We ran HSE06 hybrid DFT on IrAlScO6 (space group P-31c, #163) and found that its theoretical band gap is 1.7 eV.
We ran HSE06 hybrid DFT on PdMg2F8 (space group C2/m, #12) and found that its theoretical band gap is 4.1 eV.
When HfSc3Rb3S8 (space group R-3m, #166) is calculated with HSE06 hybrid DFT, the theoretical band gap is 2.5 eV.
We ran HSE06 hybrid DFT on FeMn7Ca6Sr2O24 (space group Amm2, #38) and found that its theoretical band gap is 0.0 eV.
We ran r²SCAN+U+rVV10 on PuCuBr5 (space group C2/c, #15) and found that its theoretical band gap is 0.3 eV.
When Mn(N2H5)Cl3·2H2O (space group P21/c) is calculated with HSE06 hybrid DFT, the theoretical band gap is 5.6 eV.
We ran HSE06 hybrid DFT on Rb2Zn2SbAs (space group P-6m2) and found that its theoretical band gap is 0.3 eV.
When Cu5Ba10O17 (space group P-1, #2) is calculated with HSE06 hybrid DFT, the theoretical band gap is 1.1 eV.
We ran r2SCAN meta-GGA on CdPbRb2F6 (space group Fm-3m, #225) and found that its theoretical band gap is 4.1 eV.
When Nb2UO6 (space group C2/m, #12) is calculated with HSE06 hybrid DFT, the theoretical band gap is 1.9 eV.
We ran HSE06 hybrid DFT on MgNiGeO4 (space group Imma) and found that its theoretical band gap is 3.6 eV.
We ran HSE06 hybrid DFT on SnFe10Ba3O20 (space group C2/m, #12) and found that its theoretical band gap is 3.8 eV.
We ran HSE06 hybrid DFT on Ta3Bi7O18 (space group C2/m, #12) and found that its theoretical band gap is 3.5 eV.
When Cs2SiB4O9 (space group C2) is calculated with HSE06 hybrid DFT, the theoretical band gap is 6.4 eV.
We ran HSE06 hybrid DFT on C18H18S4 (space group P2_1/c, #14) and found that its theoretical band gap is 2.9 eV.
We ran HSE06 hybrid DFT on CoBeSi2O6 (space group Ibam, #72) and found that its theoretical band gap is 5.0 eV.
When SnMnCa (space group P4/nmm, #129) is calculated with HSE06 hybrid DFT, the theoretical band gap is 0.5 eV.
We ran r²SCAN+U on CoLi2GeO4 (space group Pc, #7) and found that its theoretical band gap is 3.1 eV.
When RuLa2Si (space group R3m, #160) is calculated with HSE06 hybrid DFT, the theoretical band gap is 0.0 eV.
When NiScP (space group Pnma, #62) is calculated with HSE06 hybrid DFT, the theoretical band gap is 0.0 eV.
When Cu4Y3Ge2Si2 (space group Immm, #71) is calculated with r2SCAN meta-GGA, the theoretical band gap is 0.0 eV.
When AgTe5 (space group Cm) is calculated with r²SCAN+rVV10, the theoretical band gap is 0.0 eV.
When Pd2Cm2O7 (space group Fd-3m, #227) is calculated with HSE06 hybrid DFT, the theoretical band gap is 1.5 eV.
When K3B6O10Cl (space group R3m) is calculated with HSE06 hybrid DFT, the theoretical band gap is 6.9 eV.
We ran HSE06 hybrid DFT on MnPb3Br8 (space group C222, #21) and found that its theoretical band gap is 2.9 eV.
When lithium cyanide (LiCN) (space group Pnma, #62) is calculated with HSE06 hybrid DFT, the theoretical band gap is 7.3 eV.
When Mo3Se2S4 (space group P3m1) is calculated with HSE06 hybrid DFT, the theoretical band gap is 1.2 eV.
When K3Ho3US8 (space group R-3m) is calculated with HSE06 hybrid DFT (remark: 4f levels left out), the theoretical band gap is 2.8 eV.
When Ni8Ti (space group I4/mmm, #139) is calculated with r2SCAN meta-GGA, the theoretical band gap is 0.0 eV.
When Ag2Ge3Br8 (space group C2/m, #12) is calculated with HSE06 hybrid DFT, the theoretical band gap is 2.8 eV.
We ran GW (G0W0@r²SCAN) on strontium zirconium selenide (SrZrSe3) (space group Pnma, #62) and found that its theoretical band gap is 1.1 eV.
We ran HSE06 hybrid DFT on MnTi3(PO4)6 (space group R3) and found that its theoretical band gap is 0.6 eV.